DFT results

Formula, Space group, Theory, Result
orthorhombic GeMn5, Cmmm, DFT-r2SCAN, "ħω_p (intraband, unscreened) 3.69 eV; minimum principal-axis bare plasma energy ħω_p,min 3.28 eV; lowest plasmon energy 16.56 eV; opaque-surface solar absorptance α_sol 45 %; T_vis of a 10 nm film 25 %; width of the photon-energy range with hyperbolic dispersion 0.00 eV"
tetragonal Rh3Ti2Zr, P4/mmm, DFT-r2SCAN, "ħω_p (intraband, unscreened) 3.62 eV; minimum principal-axis bare plasma energy ħω_p,min 2.29 eV; lowest plasmon energy 10.79 eV; −Re(ε)/Im(ε) at a wavelength of 633 nm 0.06; opaque-surface solar absorptance α_sol 42 %; T_vis of a 10 nm film 25 %"
orthorhombic BiPd5, Cmme, DFT-r2SCAN, "ħω_p (intraband, unscreened) 3.82 eV; minimum principal-axis bare plasma energy ħω_p,min 3.57 eV; −Re(ε)/Im(ε) at a wavelength of 633 nm 0.45; opaque-surface solar absorptance α_sol 34 %; T_vis of a 10 nm film 23 %; width of the photon-energy range with hyperbolic dispersion 0.00 eV"
orthorhombic GeRuTm, Pnma, DFT-r2SCAN, "ħω_p (intraband, unscreened) 3.12 eV; minimum principal-axis bare plasma energy ħω_p,min 2.19 eV; lowest plasmon energy 17.60 eV; opaque-surface solar absorptance α_sol 49 %; T_vis of a 10 nm film 28 %; width of the photon-energy range with hyperbolic dispersion 0.00 eV"
Ni4AlSi2, P21/m, DFT-r2SCAN, "ħω_p (intraband, unscreened) 3.70 eV; minimum principal-axis bare plasma energy ħω_p,min 3.01 eV; lowest plasmon energy 20.05 eV; −Re(ε)/Im(ε) at a wavelength of 633 nm 0.16; opaque-surface solar absorptance α_sol 43 %; T_vis of a 10 nm film 34 %"
orthorhombic Cu2Pd3Y3, Cmcm, DFT-r2SCAN, "ħω_p (intraband, unscreened) 3.15 eV; minimum principal-axis bare plasma energy ħω_p,min 2.57 eV; lowest plasmon energy 10.06 eV; −Re(ε)/Im(ε) at a wavelength of 633 nm 0.29; opaque-surface solar absorptance α_sol 41 %; T_vis of a 10 nm film 33 %"
TaIrGa, P-6m2, DFT-r2SCAN, "ħω_p (intraband, unscreened) 5.96 eV; minimum principal-axis bare plasma energy ħω_p,min 4.95 eV; lowest plasmon energy 13.84 eV; opaque-surface solar absorptance α_sol 47 %; T_vis of a 10 nm film 21 %; width of the photon-energy range with hyperbolic dispersion 0.00 eV"
orthorhombic Ga2RhY, Cmcm, DFT-r2SCAN, "ħω_p (intraband, unscreened) 4.79 eV; minimum principal-axis bare plasma energy ħω_p,min 4.48 eV; lowest plasmon energy 14.62 eV; −Re(ε)/Im(ε) at a wavelength of 633 nm 0.12; opaque-surface solar absorptance α_sol 42 %; T_vis of a 10 nm film 32 %"
cubic F12Hg4Rb3, Im-3, DFT-r2SCAN, "ħω_p (intraband, unscreened) 1.95 eV; lowest plasmon energy 1.28 eV; width of the transparent region above the plasmon frequency 3.01 eV; opaque-surface solar absorptance α_sol 78 %; T_vis of a 10 nm film 98 %; average interband ε₂ between 800 and 2500 nm 0.20"
Ba2Mg4ZnIn3, P-4m2, DFT-r2SCAN, "ħω_p (intraband, unscreened) 4.12 eV; minimum principal-axis bare plasma energy ħω_p,min 3.62 eV; lowest plasmon energy 10.06 eV; −Re(ε)/Im(ε) at a wavelength of 633 nm 0.13; opaque-surface solar absorptance α_sol 38 %; T_vis of a 10 nm film 35 %"
tetragonal FePtRh2, P4/mmm, DFT-r2SCAN, "ħω_p (intraband, unscreened) 5.98 eV; −Re(ε)/Im(ε) at a wavelength of 633 nm 0.35; opaque-surface solar absorptance α_sol 27 %; T_vis of a 10 nm film 10 %; width of the photon-energy range with hyperbolic dispersion 0.00 eV; average interband ε₂ between 800 and 2500 nm 63"
hexagonal Ag6InZn6, P6/mmm, DFT-r2SCAN, "ħω_p (intraband, unscreened) 5.92 eV; minimum principal-axis bare plasma energy ħω_p,min 5.69 eV; lowest plasmon energy 10.13 eV; −Re(ε)/Im(ε) at a wavelength of 633 nm 1.2; opaque-surface solar absorptance α_sol 22 %; T_vis of a 10 nm film 19 %"
orthorhombic C2Nb4Ni, Cmcm, DFT-r2SCAN, "ħω_p (intraband, unscreened) 2.85 eV; minimum principal-axis bare plasma energy ħω_p,min 2.23 eV; lowest plasmon energy 20.88 eV; opaque-surface solar absorptance α_sol 43 %; T_vis of a 10 nm film 23 %; width of the photon-energy range with hyperbolic dispersion 0.00 eV"
orthorhombic Pd8Sb2Zn, Immm, DFT-r2SCAN, "ħω_p (intraband, unscreened) 4.39 eV; minimum principal-axis bare plasma energy ħω_p,min 4.09 eV; −Re(ε)/Im(ε) at a wavelength of 633 nm 0.45; opaque-surface solar absorptance α_sol 36 %; T_vis of a 10 nm film 26 %; width of the photon-energy range with hyperbolic dispersion 0.00 eV"
orthorhombic Ga2IrSr, Pmmn, DFT-r2SCAN, "ħω_p (intraband, unscreened) 3.36 eV; minimum principal-axis bare plasma energy ħω_p,min 1.68 eV; lowest plasmon energy 13.75 eV; −Re(ε)/Im(ε) at a wavelength of 633 nm 0.22; opaque-surface solar absorptance α_sol 46 %; T_vis of a 10 nm film 38 %"
hexagonal C2GeSnZr4, P-6m2, DFT-r2SCAN, "ħω_p (intraband, unscreened) 4.10 eV; minimum principal-axis bare plasma energy ħω_p,min 1.99 eV; lowest plasmon energy 17.64 eV; opaque-surface solar absorptance α_sol 46 %; T_vis of a 10 nm film 25 %; width of the photon-energy range with hyperbolic dispersion 0.00 eV"